First-principles data

Ru2Al3 intermetallic in I4/mmm, +2% uniaxial strain along [100]
functional: r2SCAN+rVV10+SOC
D(E) averaged from about 0.2 eV below to about 0.2 eV above E_F: 0.244 states/eV per atom
strain energy per atom: 4.499 meV atom⁻¹
σ (uniaxial, tension positive): 5.370 GPa

Sn7C in Pmm2
functional: HSE06 hybrid DFT
D(E) averaged from about 0.2 eV below to about 0.2 eV above E_F: 0.091 states/eV per atom

SbSO in I4/mmm
functional: DFT-LDA
D(E) averaged from about 0.2 eV below to about 0.2 eV above E_F: 0.110 states/eV per atom

Cu5Sn in F-43m
functional: MS-B86bl
D(E) averaged from about 0.2 eV below to about 0.2 eV above E_F: 0.406 states/eV per atom